Computed values

compound, space group, theory, mean atomic volume [Å3/atom]
Cs3LiCr2Cl9, C2/m, r²SCAN+U+rVV10, 25.1
tetragonal Ca2Rh3CuSn4, "P-4m2, no. 115", r²SCAN, 21.4
trigonal BiZrNbO6, "P-31c, no. 163", r²SCAN, 13.8
Nb3ZnC, Cmcm, r²SCAN, 14.8